First-principles data

DFT-PBEsol predicts that Sc<sub>2</sub>SiSe (space group Cmcm) has a density of states within about 0.2 eV of the Fermi level of 0.473 states/eV per atom.
DFT-r2SCAN gives Fe at the Ta position (FeTa) in M-type YTaO<sub>4</sub> (site fraction 1/4) a lattice constant a of 6.876 Å, a lattice constant b of 10.93 Å, a lattice constant c of 4.994 Å, a mean distance from the doped site to its 4 nearest neighbours of 1.777 Å and a change in volume per atom of -1.864 %.